DFT results

r2SCAN+rVV10 run on individual titanium atom adsorbed on the (110) surface of copper under an equibiaxial compressive strain of 1.5% (remark: not checked against measurements) finished: hopping diffusion barrier in the easiest direction = 0.211 eV, hopping diffusion barrier in the second easiest direction = 1.456 eV, barrier for exchange with a surface atom = 0.249 eV
harmonic transition-state theory on optB88-vdW//rev-vdW-DF2 run on elementary step Ru(CO)5* → Ru(CO)4* + CO* over the Al termination of RuAl(100) in the presence of preadsorbed hydrogen (16.1 atoms/nm²), in-plane cell area 1.61 nm² (remark: the same calculation in rev-vdW-DF2 missed its lab check on clean surfaces' barriers; may be too fast, as any rise to the separated fragments isn't counted) finished: log10 of the forward rate constant in s⁻¹ (200 °C) = 9.8, log10 of the forward rate constant in s⁻¹ (300 °C) = 10.7, log10 of the forward rate constant in s⁻¹ (400 °C) = 11.3
rev-vdW-DF2 run on dissociation of adsorbed CO into C and O adatoms on the Al-terminated Ni2Al3(10-11) surface (remark: not checked against measurements) finished: reaction energy (each species adsorbed separately) = -2.45 eV
r2SCAN on HSE06 geometries run on ZrSiO4 (zirconium(IV) silicate) in #141, N-on-O substitution (N_O), charge +3, spin 1, about C1 symmetry, nucleus: O with 1 Si at 1.63 Å and 2 Zr at 2.12 to 2.35 Å, 2.7 Å from the atom with the most spin (remark: this charge is never the stable one; a lower, rearranged state exists) finished: quadrupole coupling eQVzz/h of ¹⁷O = -2.76 MHz, net spin on the atom (in its Voronoi cell) = 0.027 electrons
HSE06 run on hydrogen interstitial defect in a-In-W-O, In/W = 5/1, mean over 12 sites with 3 In around the hydroxyl's O, Fermi level at the conduction band minimum, against ½H2 (remark: a learned potential made the glass; not checked against measurements; single trapped electrons weren't searched, and may be lower in hybrids) finished: formation energy (charge +1) = -0.60 eV
r²SCAN run on RuSi (ruthenium monosilicide) in #221, vacancy-assisted Ca migration, Ru-site substitutional–vacancy pair, vacancy also on the Ru site (remark: not checked against measurements; may not be converged with the cell's size) finished: solute-vacancy binding energy (positive if they attract) = 0.48 eV
HSE06 on r2SCAN geometries run on amorphous In-Ga-Zn oxide (In:Ga:Zn = 1:4:1), O atom (bonded to 3 Ga at 1.83 to 1.97 Å) (the lower in coupling of 2 such), defect-free, quenched sample 7 (remark: such values missed their lab check; a learned potential made the glass) finished: quadrupole coupling C_Q of ¹⁷O = 3.81 MHz
LC-ωPBE-D3(BJ)/SMD//B3LYP-D4 run on combined attack of H3PO4 and H3O⁺ on a Si(OH)2F-OSiH3 cluster representing SiO2 with Si–O bond rupture in aqueous medium, 3 additional explicit water molecules, 1 M preassociated etchant, associative pathway (remark: this method missed its lab check) finished: Gibbs energy barrier at 25 °C (largest rise from the reactants or any minimum reached first) = 68.8 kJ/mol, log10 of the Eyring rate per bond in s⁻¹ (25 °C, 1 mol/L of preassociated etchant) = 0.7
rev-vdW-DF2 run on Co(Me-amd)2 adsorbed on Si-terminated CoSi2(111) precovered with 6.1 I per nm², 1.49 nm² cell, Me-amd: N,N'-dimethylacetamidinate (remark: this method missed its lab check on clean surfaces; an adsorbed state may be short-lived; the search may have missed a lower arrangement of the layer; it binds differently on the clean surface) finished: change in adsorption energy from the clean surface (positive if weaker) = 2.95 eV
PBEsol run on zinc-blende BP in F-43m, interstitial C, neutral (remark: from a small supercell, whose images affect the defect strongly; the force constants are rough) finished: stretching force constant between C and B (the nearest B) = 32.3 eV/Å², stretching force constant between C and P (the 2 nearest P) = 20.9 eV/Å²
r2SCAN+rVV10 run on one niobium atom on free-standing monolayer 1H-MoSe2 with a vacancy of one molybdenum and three of its selenium neighbours (cut from the upper face), adsorbed from above (remark: this method missed its lab check) finished: height above the sheet's mid-plane = 0.28 Å
r2SCAN with HSE06 band edges run on InAl3P4 in P-43m, Ni on Al's site, an ordered alloy (remark: this method missed its lab check) finished: lowest stable charge = -2 e
RPBE run on antimony cluster containing 4 atoms, supported on aluminum(111), unreacted adsorbed state (remark: the same calculation in r2SCAN+rVV10 missed its lab check) finished: energy of the heaped or upright form less the flat-lying form = 0.57 eV
RPBE//r2SCAN+rVV10 run on clean tantalum (110) surface, reaction TiCl3* → TiCl2* + Cl* (further dissociation; following TiCl4 → TiCl3* + Cl*; the grafted Ti is bonded to four Ta of the surface), A = 1.23 nm² per surface cell (remark: not checked against measurements; its electronic state is in doubt) finished: activation barrier (largest rise from a minimum to a saddle) = 0.31 eV, reverse barrier = -0.04 eV, overall barrier (largest rise from any state to a later one) = 0.35 eV
ωB97M-V//r2SCAN+rVV10 run on iPrOH adsorbed on aminated monoclinic HfO2(001), with 3.8 bridging NH2 and 3.8 bridging OH per nm², undissociated, 0.95 molecules/nm² (remark: not checked against measurements; the surface is metastable, as it has a lower form) finished: adsorption energy (negative if bound) = -1.19 eV
PBEsol run on diffusion of the interstitial F along the coincidence interface of Al3Sc(111) with O-terminated α-quartz SiO2(0001), periodic interface cell with 3:4 surface cells, 30° between the lattices, SiO2 strain 1.7% × 1.7% (remark: the same calculation in r2SCAN missed its lab check; an idealized interface; a lower structure may exist) finished: migration barrier (along [10-1]) = 1.83 eV, migration barrier (along [-12-1]) = 1.83 eV, migration barrier in the easiest direction minus the bulk's = 1.32 eV, migration barrier in the easiest direction minus the bulk's, plus the segregation energy = -1.95 eV
HSE06 (partly with r2SCAN force constants) + T-matrix and Boltzmann transport run on BN in F-43m, interstitial Fe, charge +1, 1 unpaired electron, no free-carrier scattering, 1e20 defects/cm³ (remark: the same calculation in r2SCAN missed its lab check on dopants that give free carriers; the defect's scattering is probably a little low; leaves out scattering by the defect's spin or reorientation; from a small supercell, whose images affect the defect strongly; rough, as a distortion around the defect is nearly unstable) finished: mean phonon-defect scattering rate (3 THz) = 12 ns⁻¹, mean phonon-defect scattering rate (4 THz) = 460 ns⁻¹, mean phonon-defect scattering rate (6 THz) = 560 ns⁻¹, mean phonon-defect scattering rate (8 THz) = 230 ns⁻¹, mean phonon-defect scattering rate (12 THz) = 300 ns⁻¹, mean phonon-defect scattering rate (16 THz) = 200 ns⁻¹
r²SCAN run on cubic Y2O3 in Ia-3, In on Y's site next to a vacancy of Y, in the lowest form on its migration path (remark: a rival form or path lies close; not checked against measurements) finished: lowest principal value of the elastic dipole (positive if it expands the crystal) (charge -3, Fermi level at the valence band top) = 4.4 eV, middle principal value of the elastic dipole (positive if it expands the crystal) (charge -3, Fermi level at the valence band top) = 6.1 eV, highest principal value of the elastic dipole (positive if it expands the crystal) (charge -3, Fermi level at the valence band top) = 15.6 eV
HISS run on diamond cubic elemental silicon in #227, complex of Ge at a substitutional site and F at an interstitial site (Ge_Si–F_i), spin-polarized, total moment 1 μB at charge state 0 and 0 μB at charge state -1, not the lowest-energy structure but a metastable one at charge state 0 (remark: one charge is never the lowest (negative U); the pair isn't bound at some charges; this method missed its lab check) finished: transition level above valence band (0/-1) = 0.18 eV, transition level below conduction band (0/-1) = 1.24 eV
DD-r2SCAN run on zinc-blende GaP in F-43m, interstitial H, net spin 1 μB at charge 0 and 0 μB at charge -1, in a metastable form at charge 0 (remark: one charge is never the lowest (negative U); such values missed their lab check) finished: vertical emission energy if radiative (electron capture at charge 0) = 1.12 eV, vertical photoionization energy (electron release from charge -1) = 2.11 eV, vertical emission energy if radiative (hole capture at charge -1) = 0.25 eV, vertical photoionization energy (hole release from charge 0) = 1.23 eV
HSE06 run on O_i point defect near the interface of a-HfO2 on a-SiO2, 5.3 Å from interface 1 in a-HfO2, bonded to 2 O for q = +2 and to 3 Hf for q = -2 (remark: one site in one model; a metastable level; the defect moves or rebonds away from this site; not converged with the cell's size; this method missed its lab check) finished: transition level above valence band of amorphous HfO2 (0/-1) = 2.32 eV, transition level below conduction band of amorphous HfO2 (0/-1) = 3.23 eV, transition level above valence band of amorphous SiO2 (0/-1) = 3.07 eV, transition level below conduction band of amorphous SiO2 (0/-1) = 4.41 eV
r2SCAN with a full core hole run on amorphous ternary oxide containing indium and gallium in a mole ratio of 1 to 5, O atom (neighbours Ga at 1.84 Å (which has 4 O), Ga at 1.98 Å (3 O), In at 2.22 Å (6 O); 3.14 Å from the defect) at an O vacancy (charge 0; the missing O was bonded to 1 In and 2 Ga; nearest metals In at 1.8 Å, Ga at 1.8 Å, Ga at 3.0 Å, Ga at 3.1 Å and Ga at 3.5 Å), 1 eV smearing, energy calibration from the experimental ZnO peak position (remark: such values missed their lab check; a learned potential made the glass) finished: onset of the O K-edge absorption (where the cross-section reaches 0.25 Mb) = 531.64 eV, centroid of the O K-edge absorption (over 528 to 548 eV) = 538.61 eV, peak energy of the O K-edge absorption (1st of 3 peaks) = 534.8 eV, peak energy of the O K-edge absorption (2nd of 3 peaks) = 537.9 eV, peak energy of the O K-edge absorption (3rd of 3 peaks) = 544.6 eV
RPBE//rev-vdW-DF2 run on CHC(O)O adsorbate on Pt(111) (remark: the same calculation in rev-vdW-DF2 missed its lab check) finished: formation energy (against CH4(g), H2O(g) and H2(g)) = 4.54 eV
r2SCAN+rVV10 run on phosphorus-doped oxide (PSG) with 1 P per 8 Si (Si32P4O74 cell), reaction P-O + HBr → P-Br + H-O of one molecule with one P-O bond, local environment of one typical 1.56 Å bond: 4 O around the attacked P, 1 P and 1 Si around the departing O, with a 127° bond angle at the latter (remark: barely checked against measurements; the glass is a bond-switching model; other bonds change too; probably about 0.2 eV too low, to judge by coupled cluster on molecules; the highest of 2 saddles; a higher saddle may lie on the way) finished: transition-state energy (relative to the free gas and the empty glass) = 2.35 eV, activation barrier (from the molecule's lowest state beside the bond) = 2.57 eV